Crystal	Space group	Method	E(VB) − E(VB−1) [eV]
AuCl2	P-1	r2SCAN+rVV10	0.24
Al2Te2Se	Imm2	r2SCAN+rVV10	0.33
Sc3O3(AsO4)	R3m	r2SCAN	0.00
LaRbTe4	P4/nbm, #125	r2SCAN+rVV10	0.46
NpKO4	P21/c, #14	r2SCAN	0.01
PbKSb	P63mc, #186	r2SCAN+rVV10	0.53
Ac2TeS2	P-3m1	r2SCAN+rVV10	0.22
V2O9Se2	P21/c, #14	r2SCAN	0.00